{"compound": "a-In-Zn-O (cation ratio In:Zn = 1:2)", "system": "Zn atom (with a share of the trapped electrons; neighbours O at 1.96, 1.99 and 2.02 Å; nearest metal Zn at 2.49 Å; 4.01 Å from the defect) at interstitial H (charge -1; as a hydroxyl; nearest metals Zn at 2.5 Å, Zn at 2.6 Å, Zn at 2.6 Å, In at 2.7 Å and In at 2.7 Å)", "method": "r2SCAN meta-GGA", "remark": "a learned potential made the glass; it may ionize in a larger cell; metals trap two of the electrons, and in HSE06 such forms are almost never as stable as charge +1; includes a lasting rearrangement of the glass", "gain of s electrons in the atom's sphere (relative to the same atom without the defect)": 0.07}
{"compound": "cuprite Cu2O", "system": "chlorine-hydrogen pair (Cl_O–H_i), charge -2, atom: Cl with 5 Cu at 2.24 to 2.67 Å and 1 O at 2.82 Å, part of the defect", "method": "PBEsol ΔSCF on r2SCAN geometries", "remark": "such values missed their lab check, which had only other elements", "core-level Cl 2p binding-energy shift (relative to Cl on O's site at charge +1) [eV]": -4.34}
{"compound": "a-In-Zn-O (cation ratio In:Zn = 5:1)", "system": "O atom (bonded to 3 In and 1 Zn; 3.06 Å from the defect) at interstitial H (charge -1; as H on metal; nearest metals In at 1.8 Å, In at 2.1 Å, In at 2.8 Å, In at 3.1 Å and In at 3.2 Å)", "method": "LAK on r2SCAN geometries", "remark": "such values missed their lab check; a learned potential made the glass; usually not the lowest form at this charge", "quadrupole coupling C_Q of ¹⁷O [MHz]": 2.21}
{"compound": "transition state of the gas-phase ligand exchange SiH(CH3)2(N(CH3)2) + SiH4 → SiH2(CH3)(N(CH3)2) + SiH3CH3", "system": "singlet path", "method": "ωB97X-D3(BJ)", "Si-C distance (forming bond) [Å]": 2.14, "Si-C Mayer bond order (forming bond)": 0.58}
{"compound": "β-Ga2O3", "space_group": "C2/m", "system": "calcium-fluorine pair (Ca_Ga–F_O), charge +1, spin 1/2, on the O site with 3 Ga at a mean 1.91 Å and the Ga site with 6 O at a mean 2.00 Å, about C1 symmetry, nucleus: O with 3 Ga at 1.86 to 1.95 Å, 2.78 Å from the atom with the most spin", "method": "PBEsol on HSE06 geometries", "isotropic ¹⁷O hyperfine coupling a [MHz]": -4.31, "axial ¹⁷O hyperfine coupling b (A∥ = a + 2b) [MHz]": -10.8, "quadrupole coupling eQVzz/h of ¹⁷O [MHz]": 5.91, "net spin on the atom (in its Voronoi cell) [electrons]": 0.067}
{"compound": "CuCl2(001)", "system": "reaction Cu(OH)* + Cl* + H2O(g) → Cu(OH)2* + HCl(g) at a top Cu atom (originally bonded to 4 Cl), 1.67 nm² cell", "method": "r2SCAN+rVV10", "remark": "not checked against measurements; a lower magnetic state may exist", "reaction energy of the ligand's uptake [eV]": 0.47}
{"compound": "W bulk crystal", "space_group": "Im-3m", "system": "etch reaction W(s) + 4 CO(g) → W(CO)4(g)", "method": "rev-vdW-DF2//r2SCAN+rVV10", "remark": "not checked against measurements", "overall reaction energy per atom removed [eV]": -0.83}
{"compound": "cyclo[C(CH3)CH(O)CHCHCH](ads) + O(ads) → cyclo[C(CH3)CH(O)CHCCH](ads) + OH(ads) on Ir(100)", "method": "RPBE//rev-vdW-DF2", "remark": "not checked against measurements", "reaction energy (each species adsorbed separately) [eV]": 0.28}
{"compound": "ordered Hf0.5Zr0.5O2", "space_group": "Pc", "system": "rhodium at the hafnium position, polar orthorhombic phase, Hf and Zr in alternate (001) planes, charge 0, spin 1/2, about C1 symmetry", "method": "DD-PBE0 on HSE06 geometries", "net spin on all the Hf atoms [electrons]": 0.00, "net spin on all the O atoms [electrons]": 0.29, "net spin on all the Rh atoms [electrons]": 0.70, "net spin on all the Zr atoms [electrons]": 0.01}
{"compound": "wurtzite ZnO", "system": "technetium at the zinc position, charge +3, spin 1, about C3v symmetry, nucleus: Zn with 4 O at 1.90 to 2.24 Å, 3.11 Å from the atom with the most spin, mean of 3 alike", "method": "r2SCAN on HSE06 geometries", "remark": "the isotropic part lacks core polarization", "isotropic ⁶⁷Zn hyperfine coupling a [MHz]": 8.54, "axial ⁶⁷Zn hyperfine coupling b (A∥ = a + 2b) [MHz]": 0.38}
{"compound": "the aqueous cleavage of the In-O bond of In(OH)2(H2O)-OSi(OH)3 (a cluster model of a silicate of In) by H2O2 (keeping its O-O bond)", "system": "3 further explicit waters, etchant at 1 mol/L, a path on which the metal first binds the new group", "method": "LC-ωPBE-D3(BJ)/SMD//B3LYP-D4", "remark": "this method missed its lab check; includes the metal's uptake of water; the metal may hold too few waters; forms with a further bridge, which can be much lower, were left out", "Gibbs energy of the third intermediate relative to the separated reactants (with the bond whole and a new group other than water on the metal, 25 °C) [kJ/mol]": 0.5, "Gibbs energy of the product complex relative to the separated reactants (25 °C) [kJ/mol]": -6.9}
{"compound": "hydroxylated hexagonal La2O3(0001) at a coverage of 10.0 OH per nm²", "system": "band of the antisymmetric deformation of CH3 bonded to Si (6 modes per cell) at the reacting site after the step O-H* + SiMe3(NMe2) → O-SiMe3* + HNMe2, 1.2 nm² cell", "method": "DFT (PBEsol)", "remark": "not checked against measurements; one of several forms of this termination; the product may have lower forms; rough, from few k-points", "infrared intensity (per cell, summed over both in-plane directions) [km/mol]": 6.8}
{"compound": "orthorhombic Si2N2O", "space_group": "Cmc21", "system": "manganese at the silicon position, charge -1, spin 2, about C1 symmetry, nucleus: Mn with 1 O at 1.81 Å and 3 N at 1.87 to 1.96 Å, part of the defect and with the most spin", "method": "r2SCAN on HSE06 geometries", "remark": "not checked against measurements", "quadrupole coupling eQVzz/h of ⁵⁵Mn [MHz]": -29.3}
{"compound": "CH3CH(CH2)CH3 ligand loss from adsorbed Al(CH3CH(CH2)CH3)3, Al(CH3CH(CH2)CH3)3* → Al(CH3CH(CH2)CH3)2* + CH3CH(CH2)CH3*, on the Al-terminated NiAl(100) surface", "method": "rev-vdW-DF2", "remark": "this method missed its lab check", "activation barrier from the adsorbed reactant [eV]": 0.03, "energy of the transition state relative to the gas-phase reactant [eV]": -1.75}
{"compound": "monoclinic HfO2", "space_group": "P21/c", "system": "N on O's site next to Sn on Hf's site, charge 0, spin 1/2, on the O site with 3 Hf at a mean 2.08 Å, about C1 symmetry", "method": "PBEsol on HSE06 geometries", "remark": "this charge is never the stable one", "net spin on all the Hf atoms [electrons]": -0.01, "net spin on all the N atoms [electrons]": 0.81, "net spin on all the O atoms [electrons]": 0.20, "net spin on all the Sn atoms [electrons]": 0.00}
{"compound": "cubic Mo", "space_group": "Im-3m", "system": "Al_Mo-B_i pair, 108-site supercell", "method": "PBEsol on rescaled r2SCAN geometries", "remark": "not checked against measurements; too high if a lone guest has a lower form; the interaction reaches far, so further shells and periodic images may matter; only an order of magnitude, with no vibrational entropy", "log10 of the equilibrium pairing constant (the pairs' concentration over the product of the lone atoms', all per host atom, in dilute solution at 100 °C)": 5.1, "log10 of the equilibrium pairing constant (the pairs' concentration over the product of the lone atoms', all per host atom, in dilute solution at 400 °C)": 3.1}